{"compound": "1T-rhodium ditelluride", "space_group": "P-3m1, trigonal", "method": "r2SCAN with the coupling to phonons", "Sommerfeld coefficient γ in r2SCAN [mJ/(mol K²)]": 7.54}
{"compound": "CoNiSiP", "space_group": "Pmc2₁, orthorhombic", "method": "DFT (r2SCAN)", "phonon-limited resistivity at 300 K along the best direction in r2SCAN [μΩ cm]": 13.62, "ratio of the highest to the lowest resistivity by direction in r2SCAN": 2.84, "phonon-limited resistivity at 77 K by Ziman's formula [μΩ cm]": 2.03, "rise of the phonon-limited resistivity with temperature at 300 K in r2SCAN [% per K]": 0.396, "Drude lifetime of the electrons at 300 K in r2SCAN [fs]": 15.4, "plasma energy in r2SCAN [eV]": 4.01}
{"compound": "cubic Na3PSe4", "space_group": "I-43m", "method": "hybrid DFT (HSE06)", "formation energy [eV/atom]": -0.86}
{"compound": "Li2Zr5S8", "space_group": "C2/m", "method": "DFT (r2SCAN)", "width of the clear window above the lowest plasmon [eV]": 0.00, "width of the hyperbolic range of photon energy [eV]": 0.00, "chroma C*": 36, "lightness L*": 59, "redness a*": 32, "yellowness b*": 18}